First-principles data

- fcc iron: DFT (r2SCAN) formation energy from the elements 0.10 eV/atom